AgLaOS(102) [P4/nmm] with a NbGe₂(101̄0) [P6₂22] overlayer / r²SCAN+rVV10 (remark: this method failed a lab check: work of separation) / work of separation per unit area: 1.65 J m-2
P63/mmc V2GaC(0001) on Fm-3m Cu(110), fit 2 / r²SCAN+rVV10 / work of separation per unit area: 4.08 J m-2 / minimum atom–atom distance between film and substrate: 2.43 Å / work function difference (V₂GaC minus Cu): 0.357 eV
KMgF₃(100) [Pm3̄m] with a CuAl(001) [C2/m] overlayer / r²SCAN+rVV10 / minimum atom–atom distance between film and substrate: 2.17 Å / interface dipole potential: 1.20 eV
Pb₂ZrTiO₆(110) [I4mm] [perovskite (100)] with an Ac(100) [Fm3̄m] overlayer / r²SCAN+rVV10 / minimum atom–atom distance between film and substrate: 2.63 Å / interface dipole potential: 0.205 eV
Y₃GaO₆(110) [Cmc2₁] with a CoPt(100) [P4/mmm] overlayer / r²SCAN+rVV10 (remark: this method failed a lab check: work of separation) / work of separation per unit area: 1.74 J m-2
monolayer MoSe₂ stacked on monolayer HfNBr / HSE06 with r²SCAN's spin-orbit shift / computed bandgap of HfNBr: 2.97 eV / computed bandgap of MoSe₂: 1.79 eV
V on In2AsP(110) / r²SCAN with HSE06 band edges (remark: this method failed a lab check: a barrier's change between two contacts on one III–V crystal; this method failed a lab check: a barrier's change between two nitrides or other such compounds on Si or Ge) / n-type Schottky barrier: -0.0310 eV / p-type Schottky barrier: 0.782 eV
Fm-3m ThN(100) on P4/nmm SnO(001) / r²SCAN+rVV10 (remark: this method failed a lab check: work of separation) / work of separation per unit area: 0.928 J m-2
FeSi(110) [P2₁3] with an AlP(110) [F4̄3m] overlayer / r²SCAN+rVV10 / work of separation per unit area: 1.94 J m-2 / minimum atom–atom distance between film and substrate: 2.16 Å / interface dipole potential: -0.670 eV
KH(100) [Fm3̄m]/Si(110) [Fd3̄m] heterojunction, coincidence cell 4 / r²SCAN+rVV10 with HSE06 band edges / hole barrier from KH into Si: -0.781 eV / electron barrier from Si into KH: 2.61 eV
CaCl₂(110) [Pnnm] with a ScSe(100) [Fm3̄m] overlayer / r²SCAN+rVV10 (remark: this method failed a lab check: work of separation) / work of separation per unit area: 0.465 J m-2
Fm-3m Pt(100) on P42/m PdS(001) / r²SCAN+rVV10 (remark: this method failed a lab check: work of separation) / work of separation per unit area: 2.57 J m-2
MoS₂(0001) [P6₃/mmc] with a PtF₄(110) [Fdd2] overlayer, coincidence cell 2 / r²SCAN+rVV10 / work of separation per unit area: 0.352 J m-2 / minimum atom–atom distance between film and substrate: 2.75 Å / interface dipole potential: 2.65 eV
Fm-3m LaN(100) on Pnna GeAsSe(001) / r²SCAN+rVV10 / work of separation per unit area: 0.620 J m-2 / minimum atom–atom distance between film and substrate: 3.25 Å / interface dipole potential: -1.54 eV
Ca₃SiO(110) [Pnma]/MoSe₂(0001) [P6₃/mmc] heterojunction / r²SCAN+rVV10 with HSE06 band edges / hole barrier from Ca₃SiO into MoSe₂: 1.14 eV / electron barrier from MoSe₂ into Ca₃SiO: 0.288 eV
amorphous ZrO₂–Re₃Zr interface / r²SCAN with HSE06 band edges (remark: a learned potential made the glass; doubtful) / p-type Schottky barrier: 4.00 eV
ZnSe(100) [F4̄3m] with a ZrSi₂(010) [Cmcm] overlayer, coincidence cell 2 / r²SCAN+rVV10 / minimum atom–atom distance between film and substrate: 2.57 Å / interface dipole potential: -0.865 eV
amorphous SiO2/HfO2 with an oxide layer of 50% Dy and 50% Ga / r2SCAN (remark: a learned potential made the glass) / V_th shift: -0.204 V / increase in stack thickness: 2.28 Å / energy relative to the crystalline oxide, normalised per cation: 0.061 eV
(001)-oriented tetragonal Mn1 Ni2 surface (No. 141) / r2SCAN / E_surf: 2.11 J m-2
Si(110) [Fd3̄m] with a RbTbS₂(101̄4) [R3̄m] overlayer, coincidence cell 2 / r²SCAN+rVV10 / work of separation per unit area: 0.819 J m-2 / minimum atom–atom distance between film and substrate: 2.25 Å / interface dipole potential: -2.08 eV
calcium-ferrite-type CaGa₂O₄ / HSE06 / n-type Fermi surface complexity factor N_v*K* from HSE06: 1 / m_e* (HSE06, lightest direction): 0.29 m₀ / HSE06 conduction-band effective mass in the heavy-mass direction: 0.37 m₀ / minimum vertical separation between the two lowest conduction bands near the CBM (HSE06): 1.36 eV / assured Fermi surface complexity factor for electrons from HSE06: 1 / assured electron DOS mass m_de calculated with the HSE06 hybrid functional: 0.32 m₀
amorphous SiO2/HfO2 with an oxide layer of Gd / r2SCAN (remark: a learned potential made the glass) / V_th shift: -0.396 V / increase in stack thickness: 2.65 Å / energy relative to the crystalline oxide, normalised per cation: -0.181 eV
monolayer GeS on a Rh(110) electrode / r²SCAN+rVV10 with HSE06 band edges (remark: the sheet didn't stay whole; this method failed a lab check: a barrier's change between two contacts, against spectra) / n-type Schottky barrier: 0.974 eV / p-type Schottky barrier: 1.43 eV
amorphous Al0.9Zn0.1O1.45 on GaN / r2SCAN (remark: a learned potential made the glass) / ρ (insulator): 2.90 g cm⁻³ / relative permittivity of the insulating film at optical frequencies: 2.59
P42/mnm FeGa3(001) on F-43m CdS(100) / r²SCAN+rVV10 with HSE06 band edges / hole barrier from FeGa₃ into CdS: 1.46 eV / electron barrier from CdS into FeGa₃: 0.269 eV
SnO₂(110) [P4₂/mnm] with a PrOBr(001) [P4/nmm] overlayer / r²SCAN+rVV10 / work of separation per unit area: 0.349 J m-2 / minimum atom–atom distance between film and substrate: 2.85 Å / interface dipole potential: -0.802 eV
AlN(112̄0) [P6₃mc] with a BaSe(100) [Fm3̄m] overlayer / r²SCAN+rVV10 / work of separation per unit area: 0.599 J m-2 / minimum atom–atom distance between film and substrate: 2.65 Å / interface dipole potential: -1.00 eV
Tl(0001) deposited on Y₂SiO₅(001) / r²SCAN+rVV10 / equilibrium interfacial distance d_0: 2.54 Å
tetragonal Ba6 Ga2 O10 (No. 87) / r2SCAN / first-step nickel uptake by weight of starting material: 3.5 %
GaS(0001) [P6₃/mmc] with a V₂AlC(0001) [P6₃/mmc] overlayer / r²SCAN+rVV10 (remark: this method failed a lab check: work of separation) / work of separation per unit area: 1.63 J m-2
Sb₂S₃(100) [Pnma]/KMgH₃(110) [Pm3̄m] heterojunction / r²SCAN+rVV10 with HSE06 band edges / hole barrier from Sb₂S₃ into KMgH₃: 0.490 eV / electron barrier from KMgH₃ into Sb₂S₃: -1.34 eV
rhombohedral ordered GeTe₀.₈₇₅Se₀.₁₂₅ (No. 160) / HSE06 / computed band gap in the presence of spin-orbit coupling: 0.53 eV